[HSE06] ordered In0.5Al0.5P [P-4m2], interstitial ruthenium atom (Ru(i)): r_min(Ru–P), charge state q = +2 = 2.54 Å, r_min(Ru–Al), charge state q = +1 = 2.52 Å, r_min(Ru–Al), charge state q = 0 = 2.46 Å, r_min(Ru–P), charge state q = -1 = 2.37 Å, r_min(Ru–P), charge state q = -2 = 2.47 Å